{"formula": "ZnIn2SnSb4", "sg": "I-42m", "xc": "DFT (LDA)", "calculated bandgap energy [eV]": 0.00}
{"formula": "α-tungsten hexachloride", "case": "pressure: 2 GPa", "xc": "HSE06+D3", "lowest Γ-point phonon frequency excluding acoustic modes (imaginary reported as negative) [cm-1]": 81.74}
{"formula": "ordered Rb2Se0.5Te0.5", "sg": "R-3m", "xc": "GW (G0W0@r2SCAN)", "calculated lowest direct band-gap energy E_dir [eV]": 3.441}
{"formula": "WTiZrSnS8", "sg": "P-1", "xc": "DFT-PBEsol", "remark": "doubtful: the cell and its end members may not have kept one structure", "formation energy referenced to the C2/m phases of WTiSn2S8 and WTiZr2S8 [meV atom⁻¹]": -1.217}
{"formula": "Cu3Au2", "sg": "I4/mmm", "xc": "LAK", "remark": "doubtful: it includes the strain energy of another functional's geometry", "formation energy [eV per atom]": 0.00}
{"formula": "LiSrAs", "sg": "P63/mmc", "xc": "HISS", "remark": "without LO-TO splitting", "ω_max(Γ) [cm-1]": 392}
{"formula": "Ca3BBiO3", "sg": "P63/mmc", "xc": "RS-DDH", "calculated bandgap energy [eV]": 2.90}
{"formula": "Hg2MgSe2Te", "sg": "Immm", "xc": "SevenNet-0 (machine-learned potential)", "G_VRH [GPa]": 13.86, "VRH Young's modulus [GPa]": 38.22, "Poisson's ratio (Voigt–Reuss–Hill average)": 0.379, "speed of sound (longitudinal, polycrystalline) [km s⁻¹]": 3.019, "transverse acoustic velocity vT in polycrystalline form [km s⁻¹]": 1.334, "elastic-constant Debye temperature TD [K]": 152.8}
{"formula": "Ca3TaN3", "sg": "Cmcm", "xc": "DFT-r2SCAN", "remark": "without LO-TO splitting", "ω_max(Γ) [cm-1]": 803}
{"formula": "Pb2HgSn3S6", "sg": "P-31m", "xc": "DFT-PBEsol", "electronic density of states near the Fermi level (within about 0.4 eV) [states/eV per atom]": 0.262, "maximum zone-centre vibrational frequency of the computational cell [cm-1]": 217.6}
{"formula": "Ti4O5", "sg": "I4/m", "xc": "HISS", "V/N [A^3/atom]": 9.9}
{"formula": "InAgNi", "sg": "Imma", "xc": "DFT (LDA)", "electronic density of states near the Fermi level (within about 0.2 eV) [states/eV per atom]": 0.441}
{"formula": "AuLaS2", "sg": "Pnnm", "xc": "PET-OMat-S (machine-learned potential)", "incompressibility [GPa]": 47}
{"formula": "gadolinium pyrosilicate", "sg": "C2/m", "case": "+0.75% (100) biaxial strain", "xc": "DFT-r2SCAN", "maximum local spin moment [Bohr magnetons]": 6.923, "energy relative to the unstrained structure [meV atom⁻¹]": 0.854, "mean in-plane normal stress in the tension-positive convention [GPa]": 1.356}
{"formula": "Al3AgZr2", "sg": "R-3m", "xc": "DFT-r2SCAN", "remark": "doubtful: two programs disagree under PBEsol", "λep": 0.261}
{"formula": "Ta2Nb2Pt", "sg": "Cm", "case": "+3.6% uniaxial strain along [010]", "xc": "DFT-HSE06", "V/N [A^3/atom]": 17.5}
{"formula": "GaIn4As3Bi2", "sg": "R3m", "case": "in the GaIn4As3Sb2 lattice", "xc": "DFT-r2SCAN", "remark": "without LO-TO splitting", "ω_max(Γ) [cm-1]": 249}
{"formula": "GeSe2O6", "sg": "P21/c", "case": "+1% biaxial strain in the (100) plane", "xc": "DFT-PBEsol", "energy relative to the unstrained structure [meV atom⁻¹]": 0.586, "mean in-plane normal stress in the tension-positive convention [GPa]": 0.669}
{"formula": "CuAuY", "sg": "I4mm", "xc": "DFT-HSE06", "calculated bandgap energy [eV]": 0.00}
{"formula": "ordered Rb0.25K0.75NaS", "sg": "I4mm", "xc": "DFT-HSE06", "remark": "doubtful: it includes the strain energy of another functional's geometry", "formation energy referenced to the P4/nmm phases of KNaS and RbNaS [meV atom⁻¹]": 2.445}
{"formula": "AgTl4Br3I2", "sg": "C2/m", "xc": "DFT-PBEsol", "electron effective mass m* [m₀]": 0.50}
{"formula": "Ti3TaS4Se4", "sg": "P3m1", "xc": "HSE06+D3(BJ)", "formation energy [eV per atom]": -1.22}
{"formula": "CoWZrSi2", "sg": "I-4m2", "case": "under biaxial strain of +3% in the (110) plane, other dimensions fixed", "xc": "SevenNet-l3i5 (machine-learned potential)", "energy relative to the unstrained structure [meV atom⁻¹]": 33.12, "mean in-plane normal stress in the tension-positive convention [GPa]": 10.57}
{"formula": "Bi3AuCu2Sr6", "sg": "Immm", "xc": "DFT-PBEsol", "G_VRH [GPa]": 21.26, "VRH Young's modulus [GPa]": 53.55, "Poisson's ratio (Voigt–Reuss–Hill average)": 0.259, "speed of sound (longitudinal, polycrystalline) [km s⁻¹]": 3.100, "transverse acoustic velocity vT in polycrystalline form [km s⁻¹]": 1.768, "elastic-constant Debye temperature TD [K]": 188.2}
{"formula": "IrDySi3", "sg": "I4mm", "case": "uniaxial strain ε = -1% along [100]", "xc": "PBEsol+SOC", "electronic density of states near the Fermi level (within about 0.2 eV) [states/eV per atom]": 1.538, "maximum local spin moment [Bohr magnetons]": 4.500, "maximum magnitude of the site-projected orbital moment [Bohr magnetons]": 2.830, "measured": "unstrained IrDySi3 (I4mm): ordered moment 8.7 μB (for Dy, average moment, incommensurate modulated structure, 161Dy Mossbauer)"}
{"formula": "AlAg2SrGe", "sg": "C2", "xc": "DFT-PBEsol", "electronic density of states near the Fermi level (within about 0.4 eV) [states/eV per atom]": 0.384, "maximum zone-centre vibrational frequency of the computational cell [cm-1]": 263.4}
{"formula": "titanium monofluoride", "sg": "R-3m", "case": "pressure: 1.5 GPa", "xc": "r2SCAN+D3(BJ)", "lowest Γ-point phonon frequency excluding acoustic modes (imaginary reported as negative) [cm-1]": 145.0}
{"formula": "ordered KIn0.5Ga0.5H2", "sg": "Amm2", "xc": "MACE-MPA-0 (machine-learned potential)", "V/N [A^3/atom]": 20.7}
{"formula": "ordered Hf0.5Zr0.5GeO4", "sg": "I-4m2", "case": "+0.8% (100) biaxial strain", "xc": "PET-MAD-S 1.6 (machine-learned potential)", "V/N [A^3/atom]": 11.8}
{"formula": "zinc silicon nitride", "sg": "I-42d", "xc": "PET-OMAD-S (machine-learned potential)", "incompressibility [GPa]": 202}
{"formula": "cadmium sulfide", "sg": "P42/mnm", "xc": "DFT-PBEsol", "incompressibility [GPa]": 56, "measured": "CdS (P63mc): bulk modulus 62 GPa"}
{"formula": "ordered Cs0.2Rb0.2Li0.6Br", "sg": "Cm", "xc": "DFT-r2SCAN", "electron effective mass m* [m₀]": 0.38}